DFT results

- gaseous PtS2⁺, quartet, rearranged, cation of: platinum disulfide: ωB97X-D3(BJ) (remark: a ground state's spin is unsure) Pt-S distance (min.) 2.254 angstrom, angle S-Pt-S 54 °